First-principles data

Task: estimate the HISS result for nitrogen on the oxygen site with added hydrogen near the interface of a-Al₂O₃ on a-InGaZnO₄ (z = 2.7 Å into amorphous InGaZnO₄, with z = 0 at interface 2) (remark: one site in one model; not checked against measurements).
Answer: binding energy (positive if bound) relative to a free H atom (charge 0 before and after) 4.68 eV

Task: estimate the G₀W₀@r²SCAN + r²SCAN relaxation energies result for interstitial C in alpha-Al2O3 (R-3c) (remark: a lower state may be missing; an unsure finite-size correction; the host's gap may be too narrow; not converged with the cell's size; not checked against measurements).
Answer: transition level above valence band (+4/+2) 3.86 eV

Q: What does r²SCAN+rVV10 give for cerium-doped HfO₂, antipolar orthorhombic phase (Pbca), dopant concentration 37.5% of cation sites (no applied stress, one SQS realization with cell contents Hf₂₀Ce₁₂O₆₄)?
A: The mean Bader charge of Ce is 2.41 e, the mean Bader charge of Hf is 2.73 e and the mean Bader charge of O is -1.30 e.

Q: What does r²SCAN ΔSCF on r²SCAN+rVV10 geometries give for an O atom (bonded to H and C; donating an H bond to N) of intact adsorbed acetic acid on pristine GaN(101̄0) (1.01 nm⁻² coverage) (remark: its lab check passed, but had no case like this; at best metastable, as a reacted form is lower)?
A: The core-level O 1s binding energy (from the vacuum level of the adsorbate-free surface, calibrated to one measured line) is 536.44 eV.

Task: estimate the one-shot HSE06 on r²SCAN+rVV10 orbitals and geometries result for a freestanding (001)-oriented tetragonal HfO₂ (P42/nmc) thin film with a thickness of 8 cation layers (2 oxygen per 25 Å² of each face exchanged for 2 fluorine apiece, indices for lattice parameters 3.6, 3.6 and 5.2 Å) (remark: not checked against measurements; the film left that phase as it relaxed, and what it became depends on the search; the k-mesh can miss a band edge).
Answer: ionisation energy (mean of both faces) 9.36 eV, electron affinity (mean of both faces) 3.04 eV and calculated band gap (counting any surface states) 6.33 eV

Task: estimate the PBE0-D3(BJ)/SMD//B3LYP-D4 with no outer waters result for the aqueous conversion of [Ge(H2O)4]²⁺ (distorted seesaw, singlet) to [Ge(H2O)3]²⁺ (trigonal pyramidal, singlet) (balanced by liquid water) (remark: not checked against measurements).
Answer: standard Gibbs energy change at 25 °C 8.3 kJ/mol

Task: estimate the scalar-relativistic r²SCAN result for an isolated pair of neutral Zr and Pt atoms (lowest electronic state found, classical scattering by the repulsive part of the potential, by centre-of-mass energy) (remark: not checked against measurements).
Answer: momentum-transfer cross section (at 100 eV) 4.92 Å², momentum-transfer cross section (at 300 eV) 3.32 Å², momentum-transfer cross section (at 1000 eV) 1.97 Å² and momentum-transfer cross section (at 3000 eV) 1.09 Å²

Q: What does r²SCAN+rVV10 give for a Ga atom (in ClGa; bonded to Cl, and to 3 Ru of the surface) of reacted GaCl3 (split into ClGa (on Ru) and 2 × Cl (on Ru)) on pristine ruthenium (0001) substrate (0.99 nm⁻² coverage) (remark: other products may be lower)?
A: The bond length Ga-Cl is 2.12 Å, the shortest bond length Ga-Ru (to the surface) is 2.53 Å, the longest bond length Ga-Ru (to the surface) is 2.57 Å and the height above the adsorbate-free surface's top heavy atom is 2.0 Å.

Q: What does HSE06 hybrid DFT give for the Y vacancy (V_{Y}) in cubic yttrium oxide (minimum-energy configuration at every charge state) (remark: not checked against measurements)?
A: The relaxation volume (charge 0) is 5.1 Å³.

Task: estimate the rev-vdW-DF2//r²SCAN+rVV10 result for hydrogen-modified NiSi(010) (initially bare, 21.3 adsorbed H/nm², Pnma indexing with b as the smallest lattice constant) (surface area of 1.13 nm² per cell) (remark: a rebuilt layer, which a real surface needn't reach; the starting surface has a lower form).
Answer: work function 4.76 eV and change in work function from the unmodified surface -0.11 eV

Q: What does RPBE//r²SCAN+rVV10 give for the etch step HBr(g) → Br (on 1 Pt) + H (on 1 O) (HBr splitting its H-Br bond, starting over Pt and O) on Pt(111), with a quarter layer of O in fcc hollows (2×2) (surface area of 1.07 nm² per cell) (remark: not checked against measurements; its electronic state is in doubt)?
A: The adsorption energy before reaction (negative if bound) is 0.15 eV and the reaction energy (from the separated reactants to the product) is -0.55 eV.

Task: estimate the HSE06 hybrid DFT result for a H interstitial (Hᵢ) in cubic boron nitride (charge state q = 0, spin S = 1/2) (remark: from a small supercell, whose images affect the defect strongly).
Answer: distance from H to N (the 2nd to 4th nearest N) 2.05 Å and stretching force constant between H and N (the 2nd to 4th nearest N) 3.0 eV/Å²

Q: What does transition-state theory on optB88-vdW//r²SCAN+rVV10 give for the reaction C4H10N* → C4H9N + H* at a full inhibitor layer of butylamine (bound by BuNH2 → C4H10N* + ½ H2; 6.1 per nm²) on clean (110) surface of tungsten (A = 1.48 nm² per cell) (remark: r2SCAN+rVV10 missed its lab check on layers' densities and losses; the loss may only thin the layer)?
A: The log10 of the net rate per site in s⁻¹, ignoring competing reactions (150 °C) is 1.0, the log10 of the net rate per site in s⁻¹, ignoring competing reactions (250 °C) is 3.8, the log10 of the net rate per site in s⁻¹, ignoring competing reactions (350 °C) is 5.4 and the log10 of the net rate per site in s⁻¹, ignoring competing reactions (450 °C) is 6.5.

Task: estimate the ωB97X-D3(BJ) result for the gas-phase abstraction Ru(C6H6)(chd) + CH3 → Ru(cyclo[CH2CHCHCHCHCH])(C6H6) + CH4 (chd: 1,3-cyclohexadiene).
Answer: Hirshfeld charge on the Ru in the first product 0.29 e, C-H distance (new bond in the second product) 1.10 Å, C-H Mayer bond order (new bond in the second product) 1.00 and Hirshfeld charge on the C in the second product -0.17 e

Task: estimate the r²SCAN+rVV10 with PBEsol's Born charges and ε∞ result for Ba-substituted perovskite SrTiO₃ (4 Ba on Sr sites per 8 formula units) (one quasi-random cell, (001) film at 0% biaxial strain, space group Cc, pseudocubic axes a ≤ b, single domain at 0 K and fixed strain) (remark: this method missed its lab check; for one orientation of the dopants; seems to include a switch that may be irreversible; the cell is polar, so this may be a frozen ferroelectric's response; r2SCAN+rVV10 missed a lab check of how strain shifts anatase's soft mode; omits the quantum motion that keeps real SrTiO3 non-polar).
Answer: polarization induced by 1 MV/cm (normal to the film, in the softer sense) 41.84 μC/cm² and energy density stored at 1 MV/cm (normal to the film, in the softer sense) 3.81 J/cm³

Task: estimate the ωB97M-V//ωB97X-D3(BJ) result for the Cl⁻ + MoFCl₂⁺ ion-pair channel of gas-phase MoFCl₃ under electron impact (remark: not checked against measurements).
Answer: thermochemical threshold energy at 0 K 8.88 eV

Task: estimate the B2GP-PLYP-D3(BJ)//ωB97X-D3(BJ) result for gaseous CCl2 (name: dichloromethylene) (remark: not checked against measurements).
Answer: vertical electron affinity 1.23 eV and anion vertical detachment energy 1.99 eV

Task: estimate the transition-state theory on r²SCAN+rVV10 result for a single Ru adatom at a close-packed step of Ir(100) (remark: this method missed its lab check on barriers; functionals disagree on its spin; the prefactor is assumed, and may be tenfold off).
Answer: rate per path of descending the step by exchange (25 °C) 1.5e-10 s⁻¹, rate per path of descending the step by exchange (100 °C) 4.6e-06 s⁻¹, rate per path of descending the step by exchange (250 °C) 0.60 s⁻¹ and rate per path of descending the step by exchange (400 °C) 410 s⁻¹

Q: What does ωB97X-D3(BJ) give for gaseous AlMe3(py)⁻ (doublet, anion of: trimethyl(pyridine)aluminium)?
A: The zero-point energy is 5.268 eV.

Task: estimate the LAK on r²SCAN geometries result for an In atom (bonded to 5 O; 2.82 Å from the defect) at an O vacancy (charge +2; the missing O was bonded to 2 In, 1 Ga and 1 Zn; nearest metals In at 2.0 Å, Zn at 2.1 Å, Ga at 2.3 Å, In at 2.8 Å and In at 2.8 Å) in a-InGaZnO₄ (cooling rate 3 K/ps) (remark: such values missed their lab check, which had only other elements; a learned potential made the glass; includes a lasting rearrangement of the glass).
Answer: quadrupole coupling C_Q of ¹¹⁵In 85 MHz

Q: What does transition-state theory on optB88-vdW//r²SCAN+rVV10 give for the reaction [C4H10O2Si]H* + HfCp(NMe2)3 → [C4H10O2Si]Hf(C5H5)(NMe2)2* + HNMe2 (HfCp(NMe2)3 = (cyclopentadienyl)tris(dimethylamido)hafnium) at a full inhibitor layer of butyltrihydroxysilane (bound by Si(nBu)(OH)3 + H* → SiC4H11O2* + H2O; 2.8 per nm²), less one molecule per cell, on amorphous SiO2 with 4.1 OH per nm² (1.45 nm² cell, gas at 10 Pa) (remark: not checked against measurements; one patch of a glass that a learned potential made; the slab has a lower form; with estimated vibrations)?
A: The log10 of the net rate per site in s⁻¹, ignoring competing reactions (150 °C) is 4.1, the log10 of the net rate per site in s⁻¹, ignoring competing reactions (250 °C) is 4.1 and the log10 of the net rate per site in s⁻¹, ignoring competing reactions (350 °C) is 4.0.

Task: estimate the transition-state theory on optB88-vdW//r²SCAN+rVV10 (no better than guessing on published processes) result for the initial uptake of (2,4-dimethylpentadienyl)(ethylcyclopentadienyl)ruthenium after the inhibitor acetylacetone (enol) (100 Pa; a full layer wherever it stays) on clean Ru(0001) surface versus an a-SiO₂ surface with 4.1 OH groups per nm² (precursor gas at 10 Pa) (remark: r2SCAN+rVV10 missed its lab check on sticking probabilities; first steps on ideal surfaces, not a film's selectivity; one patch of a glass that a learned potential made; the limits are for a further step that takes 1 s or no time; the slab has a lower form; this approach missed its lab check on selectivity; uptake on Ru(0001) may be too high; uptake on SiO2 is rough).
Answer: lower limit of log10 of the uptake rate on Ru(0001) over that on SiO2 (150 °C) -9.7 and upper limit of log10 of the uptake rate on Ru(0001) over that on SiO2 (150 °C) -5.4

Q: What does RPBE on rescaled r²SCAN geometries give for interstitial O paired with Ti substituting for Al in Al (aluminum) (#225) (108-site cell, d_pair = 3.48 Å, 2 host neighbors in common, CN(O–Al) = 4) (remark: not checked against measurements; takes r2SCAN's k-mesh correction, which is too large for this functional; the interaction reaches far, so further shells and periodic images may matter)?
A: The binding energy (positive if they attract) is -0.063 eV.

Task: estimate the DD-PBE0 on HSE06 geometries result for the Au–B complex (Au_{Si}–B_{Si}) in diamond cubic silicon (#227) (charge 0, spin 1, about C1 symmetry, nucleus: Au with 1 B at 2.27 Å and 3 Si at 2.47 to 2.49 Å, part of the defect, 2.27 Å from the atom with the most spin) (remark: the ground state is unsure).
Answer: net spin on the atom (in its Voronoi cell) 0.294 electrons